Computed values

HSE06 run on N on O's site near the interface of SiO2 on Si(001), 0.5 Å into the amorphous SiO2 from interface 2, at a site bonded to 2 Si, Fermi level at the VBM of Si, against N2 molecules and O2 molecules (remark: one site in one model; not checked against measurements) finished: formation energy (q = 0) = 4.54 eV, formation energy (q = -1) = 4.65 eV
r²SCAN run on indium arsenide InAs (#216), in shear on (001) along [100], other stresses relaxed (remark: not checked against measurements; the crystal gives way abruptly) finished: engineering shear strain γ at the ideal shear strength = 30.6 %
rev-vdW-DF2 run on chlorine adatom on Si-terminated WSi2(112) (tetragonal) bearing 8.0 preadsorbed chlorine atoms per square nanometre, 1.24 nm² cell (remark: this method missed its lab check on clean surfaces; the surface itself rearranges; the layer rearranges into a lower form than its reference; the layer has a lower arrangement that the search missed; may include a further rebuilding of the surface) finished: adsorption energy, with more negative values meaning stronger binding = -2.95 eV
HISS run on monoclinic HfO2 (#14), barium–fluorine complex (Ba_Hf–F_O), on the O site with 3 Hf neighbours at a mean 2.08 Å, net spin 1 μB at charge +2 and 0 μB at charge +1 (remark: such values missed their lab check) finished: PL FWHM (0 K, electron capture, initial charge +2) = 0.58 eV
r2SCAN molecular dynamics run on gallium phosphide GaP (#216), lattice Ga atom given an initial recoil energy, bonded to 4 P, 144-atom cell at 0 K, kicked along [-1 1 0.2], 43° from pointing at a bonded neighbour, on a line that passes 0.5 Å from the Ga atom 3.8 Å ahead, one trajectory after a recoil of 13.1 eV finished: recoil atom displacement after 59.57 fs = 2.55 Å, recoil atom displacement after 88.94 fs = 3.06 Å, recoil atom displacement after 130.65 fs = 3.54 Å, recoil atom displacement after 196.67 fs = 3.94 Å, recoil atom displacement after 290.58 fs = 4.21 Å, recoil atom displacement after 436.68 fs = 4.87 Å
r2SCAN+rVV10//rev-vdW-DF2 run on elementary step AlI2* → AlI* + I* on the Al/Cu-terminated η2-CuAl(001) surface, with cell axes ordered b < c < a (remark: this method puts whole depositions too far uphill) finished: ΔE_rxn (species adsorbed separately) = 0.04 eV
r2SCAN-D4//ωB97X-D3(BJ) run on gas-phase ligand exchange Rh(hfac)(CO)2 + SiH3N(CH3)2 → Rh(N(CH3)2)(CO)2 + SiH3OC(CF3)(CHC(CF3)(O)), hfac: hexafluoroacetylacetonate (remark: not checked against measurements) finished: heat of reaction ΔH at 298 K = 136.8 kJ mol⁻¹
LAK on r2SCAN geometries run on amorphous indium gallium zinc oxide with an atomic ratio of In:Ga:Zn = 1:2:1, In atom (bonded to 6 O at 2.12 to 2.61 Å), defect-free, quenched sample 7 (remark: such values missed their lab check, which had only other elements; a learned potential made the glass) finished: C_Q(¹¹⁵In) = 308 MHz
rev-vdW-DF2 run on CH2CH2I adsorbed on Ru(0001) precovered with 2.9 CH2CHCH2 per nm², 1.02 nm² cell (remark: an adsorbed state may be short-lived) finished: net charge of the adsorbed species by Bader analysis = -0.24 e, ΔWF on adsorption = -0.36 eV, highest harmonic vibrational frequency of the adsorbate = 3046 cm-1
r2SCAN+rVV10 run on clean AlSb(110), reaction AsH2C(CH3)3(g) → AsHC(CH3)3* + H* (dissociative adsorption; AsHC(CH3)3 goes to the Al atom and H to the Sb atom) at two bonded surface atoms (bare Al and bare Sb), 1.61 nm² cell (remark: not checked against measurements) finished: precursor-state adsorption energy before reaction (negative = bound) = -1.15 eV, reaction energy ΔE, separated reactants → product = -0.58 eV
r2SCAN+rVV10 run on surface-fluorinated wurtzite ZnO(10-10), θ(F) = 11.9 nm⁻², ligand transfer F* + Htfac → tfac* + HF (tfac = trifluoroacetylacetonate), which hands tfac to a top Zn atom (originally bonded to 4 F and 1 O), 1.34 nm² cell (remark: the surface is metastable, as it has a lower form) finished: length of the newly formed O-Zn bond in the product = 2.06 Å
RPBE on r2SCAN+rVV10 geometries run on a shorted capacitor of wurtzite Al0.67Sc0.33N (0001) between Ru(0001) electrodes, 8 cation planes thick, ordered alloy with zigzag chains of the rarer cation, hcp Ru strained to fit the film, abrupt single-domain model, with 2/3 N added for each outermost cation at its top interface, polarized toward the top interface (remark: the same calculation in HSE06 missed its lab check) finished: electron barrier Φe at the interface with negative bound polarization charge = 1.24 eV, electron injection barrier at the electrode to which the polarization points = 1.89 eV, p-type SBH (polarization away from the interface) = 1.75 eV, p-type Schottky barrier with polarisation pointing towards the interface = 1.10 eV
PBEsol run on ZrSiO4 (#141), nitrogen in an interstitial position (N_i), in the lowest form on its migration path (remark: not checked against measurements) finished: lowest principal value of the elastic dipole tensor for q = +3, EF = E_VBM (positive = expansive) = 2.5 eV, elastic dipole P_mid (intermediate eigenvalue, positive for outward expansion of the crystal), charge +3, EF = VBM = 12.3 eV, P1 in the +3 charge state for EF = Ev (elastic dipole principal values ordered P1 ≥ P2 ≥ P3, positive for dilatation of the crystal) = 18.0 eV
rev-vdW-DF2//r2SCAN+rVV10 run on GaN(0001) with F:Ga(top) = 3:4, ligand transfer F* + SiHCl(CH3)2 → Cl* + SiHF(CH3)2, which hands Cl to a top Ga atom (originally bonded to 3 N and 3 F), 1.40 nm² cell (remark: r2SCAN+rVV10 missed its lab check on barriers; a barrierless path may exist; a higher saddle may lie on the way; a more strongly bound state lies off this path; other bonds change too; the polar slab has an unscreened field) finished: overall activation energy with desorption included, taken as the largest climb from any state to a later one = 0.99 eV
r2SCAN+rVV10//rev-vdW-DF2 run on CH3CC adsorbed on Al/Cu-terminated θ-CuAl2(101) (remark: the same calculation in rev-vdW-DF2 missed its lab check) finished: formation energy relative to CH4(g) and H2(g) = 4.19 eV
DD-PBE0 + transition-state theory with r2SCAN prefactors run on interstitial H in amorphous InGaZnO4 of low density (4.75 g/cm³), 168-atom sample no. 7 (remark: a learned potential made the glass; the activation energy is too high, to judge by measurements) finished: trap-limited defect diffusivity at 100 °C as log10(D in cm²/s), EF at the CBM, trapping in charge state -1 = -34.2, trap-limited defect diffusivity at 200 °C as log10(D in cm²/s), EF at the CBM, trapping in charge state -1 = -27.4, trap-limited defect diffusivity at 300 °C as log10(D in cm²/s), EF at the CBM, trapping in charge state -1 = -22.9, trap-limited defect diffusivity at 400 °C as log10(D in cm²/s), EF at the CBM, trapping in charge state -1 = -19.8